According to PET-OMat-S (machine-learned potential), Mn12Ge5 in R32 has a bulk modulus of 89 GPa. At the PET-OMat-S (machine-learned potential) level, tetragonal Ti2MnRh2AuGa2 in P-4m2 (on the lattice of Ti2MnRh2CuGa2) shows a bulk modulus of 225 GPa. According to MACE-MPA-0 (machine-learned potential), LaPtAl in C2/m has a bulk modulus of 70 GPa. At the r2SCAN level, Al4BP5 in I-4m2 shows a bulk modulus of 99 GPa. At the MACE-MPA-0 (machine-learned potential) level, trigonal Sr3Ag2Zn2Sb4 in P-3m1 shows a bulk modulus of 39 GPa. According to r2SCAN, trigonal Ba2GeTe3 in P-3m1 (on the lattice of Ba2SnTe3) has a bulk modulus of 28 GPa. At the PET-MAD-S 1.6 (machine-learned potential) level, ZrTi7S8 in P-6m2 shows a bulk modulus of 121 GPa. At the EAM (force field) level, TiWCo9Cu in R3m shows a bulk modulus of 164 GPa. According to PET-OMat-S (machine-learned potential), orthorhombic Cd4Hg4Se7Te in Pmm2 has a bulk modulus of 41 GPa. As measured, Al (Fm-3m) has a bulk modulus of 75 GPa (adiabatic). According to HSE06, cubic Al in Pm-3n has a bulk modulus of 78 GPa. At the MACE-MPA-0 (machine-learned potential) level, tetragonal AgAlPbO4 in I-4 shows a bulk modulus of 39 GPa. According to PET-OMat-S (machine-learned potential), tetragonal WFe4 in I4/m has a bulk modulus of 141 GPa. At the PET-OMAD-S (machine-learned potential) level, tetragonal Rb2SnBr2I2 in I4/mmm (on the lattice of Rb2GeBr2I2) shows a bulk modulus of 24 GPa. According to HSE06, monoclinic BaLaFeSnO6 in Pc (on the lattice of SrLaFeSnO6) has a bulk modulus of 190 GPa. According to MACE-MPA-0 (machine-learned potential), Zr2FeIr2CoAl2 in P-4m2 has a bulk modulus of 176 GPa. According to r2SCAN, KMg4PAs2 in P4/mmm has a bulk modulus of 31 GPa. According to PET-OMat-S (machine-learned potential), rhombohedral CsRhS2 in R-3m has a bulk modulus of 60 GPa. According to SevenNet-l3i5 (machine-learned potential), trigonal In5AlP4Bi2 in P3m1 has a bulk modulus of 45 GPa. According to r2SCAN+rVV10, monoclinic CdGeI4 in C2/m has a bulk modulus of 18 GPa. At the PET-OMat-S (machine-learned potential) level, BaLi4P2 in R-3m shows a bulk modulus of 39 GPa. At the MACE-MPA-0 (machine-learned potential) level, Au6Sn5 in C2/m shows a bulk modulus of 55 GPa. According to MACE-MPA-0 (machine-learned potential), CrNiPd6 in P4/mmm (remark: not the ground state) has a bulk modulus of 155 GPa. At the MACE-MPA-0 (machine-learned potential) level, MoGaO4 in Cmmm (remark: doubtful: it relaxed to a cell whose proportions differ from the given one's by over 8%) shows a bulk modulus of 197 GPa. According to PET-OMat-S (machine-learned potential), orthorhombic Nb2WCo4Ni in Pmmm has a bulk modulus of 215 GPa. At the PBEsol level, monoclinic Y2Al3Si2 in C2/m shows a bulk modulus of 93 GPa. According to MACE-MPA-0 (machine-learned potential), rhombohedral Mg4PdHg2 in R-3m (on the lattice of Mg4PdZn2) has a bulk modulus of 86 GPa. According to r2SCAN+D3(BJ), monoclinic ZrTeS4 in P2/m has a bulk modulus of 35 GPa. According to MACE-MPA-0 (machine-learned potential), tetragonal MgHf4N5 in I4/m has a bulk modulus of 239 GPa. According to PBEsol, orthorhombic TiPtSi2 in Pmmm has a bulk modulus of 177 GPa. According to SevenNet-l3i5+D3(BJ) (machine-learned potential), orthorhombic InAl5PAs5 in Pmm2 has a bulk modulus of 70 GPa. At the SevenNet-l3i5 (machine-learned potential) level, Zn2Hg2STe3 in R3m shows a bulk modulus of 41 GPa. At the PBEsol level, tetragonal TiTa2Mo in P4/mmm shows a bulk modulus of 187 GPa.